Simulation summary

tetragonal niobium oxide arsenate in P4/nmm, tetragonal by r²SCAN → B0 106 GPa
tetragonal LaAu2Cu2 in I4/mmm, tetragonal by GGA-PBEsol → B0 107 GPa
rhombohedral Mg2LuTaO6 in R3, rhombohedral by GGA-PBEsol → B0 156 GPa
HfTiBr6 in Fm-3m by GGA-PBEsol (remark: not the ground state) → B0 37 GPa